Computed values

Crystal  System  Theory  Remark  Core-level Ga 2p binding-energy shift (relative to its element's mean in the defect-free film) [eV]
amorphous In-Ga oxide (In:Ga = 1:1)  Ga atom (neighbours O at 1.86, 1.87, 2.00 and 2.03 Å; H at 1.65 Å; nearest metal In at 3.05 Å; 1.65 Å from the defect) at an O vacancy holding one H (charge +1; as H on metal; the missing O was bonded to 1 In and 2 Ga; nearest metals Ga at 1.9 Å, In at 2.2 Å, Ga at 2.4 Å, Ga at 2.9 Å and Ga at 3.5 Å)  r2SCAN ΔSCF  not checked against measurements; a learned potential made the glass; without the cell's charged background, about 0.2 eV higher per unit of positive charge  0.19